Calculated properties

Calculations on Li2Pd3Cu [P-3m1] with DFT-r2SCAN yield a volume per atom of 13.6 Å3/atom.